DFT results

compound; system; method; remark; result
alpha-quartz SiO₂; boron-on-silicon substitution, energetically preferred configuration in each charge state; DD-r2SCAN; not checked against measurements; "relaxation volume (charge -1, Fermi level at the valence band top) -14.1 Å³; relaxation volume (charge -1, Fermi level at the conduction band bottom) -34.8 Å³; slope of the formation energy with tensile biaxial strain in the (001) plane (charge -1, Fermi level at the valence band top) 47 meV/%; slope of the formation energy with tensile strain under uniaxial stress along [100] (charge -1, Fermi level at the valence band top, minimum over orientations) 1 meV/%; slope of the formation energy with tensile strain under uniaxial stress along [100] (charge -1, Fermi level at the valence band top, maximum over orientations) 30 meV/%"
bare W(110) surface; "reaction CHO2* → H* + CO2 at a full inhibitor layer of HCOOH (bound by HCOOH → CHO2* + ½ H2; 7.4 per nm²), 1.48 nm² of surface per supercell"; transition-state theory on rev-vdW-DF2//r2SCAN+rVV10; r2SCAN+rVV10 missed its lab check on layers' densities and losses; "Arrhenius activation energy of desorption of the gaseous product (250 °C) 1.25 eV; log10 of the rate constant of desorption of the gaseous product in s⁻¹ (250 °C) 5.1"